Formula; Case; Method; Remark; Result
wurtzite ZnO alloyed with Na and Y at 8.33% and 8.33% of the cation sites, respectively; zero stress, one Zn40Na4Y4O48 special quasirandom structure (SQS); DFT-PBEsol; not checked against measurements; "lattice parameter a 3.313 Å; c-axis lattice constant 5.221 Å"
F on O's site in amorphous InGaZnO4; Fermi level at the conduction band minimum, against ½F2 and ½O2; DFT-HSE06; "a learned potential made the glass; not checked against measurements; some sites trap no further electrons; some of its traps are shallow in r2SCAN, and may ionise in a larger cell"; formation energy spread (1σ) over sites at charge -1 0.72 eV
elementary step MoCl5* → MoCl4* + Cl* on H-covered Mo(110) with 5.3 preadsorbed H atoms per nm²; slab area 1.12 × 10⁻¹⁴ cm² per cell; harmonic transition-state theory on r2SCAN+rVV10//rev-vdW-DF2; "the same calculation in rev-vdW-DF2 missed its lab check on clean surfaces' barriers; it may split as it lands; may be too fast, as any rise to the separated fragments isn't counted; further bonds break past the saddle"; "log10(kf/s⁻¹) at 200 °C 12.2; log10(kf/s⁻¹) at 300 °C 12.2; log10(kf/s⁻¹) at 400 °C 12.2"
HCl on the Al/Ni-terminated (110) surface of NiAl at an initial Cl coverage of 8.5 atoms nm⁻²; slab area 0.94 × 10⁻¹⁴ cm² per cell; rev-vdW-DF2; -; "net atoms-in-molecules (AIM) charge of the adsorbate -0.01 e; adsorbate-induced work function change 0.38 eV; highest harmonic wavenumber of the adsorbate 2764 cm-1"
process Al(acac)I_ad → AlI_ad + acac_ad on CoAl(110) (mixed Al/Co termination); acac: acetylacetonate; r2SCAN+rVV10//rev-vdW-DF2; "this method puts whole depositions too far uphill; a pose with a barely broken bond is lower; the slab's lower magnetic state isn't used"; ΔEr (each adsorbed species calculated separately) 0.49 eV
SiGe (F-43m) with Al on 0.926% of the Ge sites (2.2×10²⁰ cm⁻³); ordered alloy, periodic array of neutral dopants, at the undoped r2SCAN lattice, no spin-orbit coupling; LAK on r2SCAN geometries; the same calculation in HSE06 missed its lab check; "optical effective mass of the undoped host at the same hole concentration in the rigid-band approximation 0.304 m₀; unscreened plasma energy of the undoped host in the rigid-band approximation at the same hole concentration 0.991 eV"
hydrogen-passivated Si(100)-2×1 surface with a single H on every dimer atom; "surface Si atom (bonded to 3 Si, and to O of the adsorbate; level with the adsorbate-free surface's top heavy atom) beside reacted trifluoroacetylacetone (enol) (turned into C5H6F3O2 (with H from the slab, on Si)), adsorbate coverage of 0.85 per nm²"; r2SCAN on r2SCAN+rVV10 geometries; other products may be lower; "Bader charge on Si in the ground state 0.73 e; Q_Bader of Si (final state, incl. core-hole charge) -0.28 e"
amorphous TiO2 with 4.1 OH per nm²; "reaction O-H* + MoCl5 → O-MoCl4* + HCl at a full inhibitor layer of bis(dimethylamino)dimethylsilane (bound by SiMe2(NMe2)2 + H* → SiC4H12N* + C2H7N; 2.0 per nm²), 1.46 nm² cell, gas at 10 Pa"; transition-state theory on optB88-vdW//r2SCAN+rVV10; "not checked against measurements; one patch of a glass that a learned potential made; with estimated vibrations"; "base-10 logarithm of the reverse rate coefficient in s⁻¹ at 400 °C 10.2; base-10 logarithm of the reactive sticking coefficient, 400 °C -1.5"
the gas-phase dissociation MoI → Mo + I; -; PBE0-D3(BJ)//ωB97X-D3(BJ); "not checked against measurements; includes a large, rough spin-orbit shift"; bond dissociation energy D_0 2.60 eV
free-standing (100) film of 2 cation layers cut from body-centred tetragonal (P42/mnm) AlN; indices based on a 5.3 × 5.3 × 3.1 Å unit cell, bare surfaces; PBEsol on r2SCAN+rVV10 geometries; "not checked against measurements; the film left that phase as it relaxed, and what it became depends on the search"; "surface excess energy per unit area relative to the parent crystal, averaged over both sides 1.423 J m-2; relative energy (bulk P63mc wurtzite taken as zero) 802.0 meV per cation; magnitude of the vacuum-level offset between the two faces 0.00 eV"
the gas-phase oxidative addition W(CO)5 + CH3CH2I → W(C2H5)I(CO)5; -; ωB97M-V//ωB97X-D3(BJ); "this method missed its lab check on activation energies; backside and radical paths weren't searched"; enthalpy of activation at 298 K (singlet pathway, from separated reactants) 49.4 kJ/mol
α-quartz SiO2(0001) slab terminated with 9.7 fluorine atoms per nm²; etch step (*O)2SiF2 + CF4(g) → (*O)SiF3 + *OCF3 (CF4 breaking the Si-O back bond), simulation box with 1.44 nm² in-plane area; r2SCAN+rVV10; -; "length of the newly formed Si–F bond in the product 1.56 Å; length of the newly formed O–C bond in the product 1.35 Å"